| Crystal | Space group | Method | Fermi-level density of states [per eV per atom] |
|---|---|---|---|
| rhombohedral Sc3CF3 | R-3, no. 148 | r2SCAN+rVV10 | 0.48 |
| monoclinic NiRu3P4 | Pm, no. 6 | r²SCAN | 0.27 |
| trigonal Sn2Se3 (tin sesquiselenide) | P-3m1, no. 164 | r2SCAN+rVV10 | 0.32 |
| orthorhombic EuZn2 | Imma, no. 74 | r²SCAN | 0.72 |
| tetragonal Y2AuSi2 | P4/mbm, no. 127 | r²SCAN | 0.46 |
| orthorhombic Y2Ir3Al9 | Cmcm, no. 63 | r²SCAN | 0.31 |
| tetragonal PrAlGe | I41md, no. 109 | r²SCAN | 0.058 |
| orthorhombic Fe3AuO | Cmcm, no. 63 | r²SCAN | 0.35 |
| LaPdSb | P63mc | r2SCAN+rVV10 | 0.13 |
| CaAg2Sn | Pmmn | r²SCAN | 0.22 |
| orthorhombic Mo2RhIr5 | Amm2, no. 38 | r²SCAN | 0.58 |
| tetragonal Rh5Zn2GeB2 | P4/mbm, no. 127 | r²SCAN | 0.21 |
| monoclinic Ca8PdZn2 | C2/m, no. 12 | r²SCAN | 1.05 |
| monoclinic Y4RhGa | C2/c, no. 15 | r²SCAN | 0.64 |
| rhombohedral LaFe12B6 | R-3m, no. 166 | r²SCAN | 0.61 |
| Ag4AsSe5 | I4 | r²SCAN | 0.53 |
| trigonal Ba2IrGa6 | P-3m1, no. 164 | r²SCAN | 0.39 |
| orthorhombic Ba2Rh4Ge5 | Cmcm, no. 63 | r²SCAN | 0.23 |
| tetragonal Ti4Ru3Ga | P4/mmm, no. 123 | r²SCAN | 0.47 |
| monoclinic Cs2HgOH | P21/m, no. 11 | r2SCAN+rVV10 | 0.47 |
| monoclinic BaTbMn2O6 | P21/c, no. 14 | r2SCAN+U | 0.12 |
| LaRhIrAs2 | P4/nmm | r²SCAN | 0.54 |
| Sr2Co2O5 | Ima2 | r2SCAN+U | 0.31 |
| hexagonal Y3CuIn3Ge2 | P-62m, no. 189 | r²SCAN | 0.41 |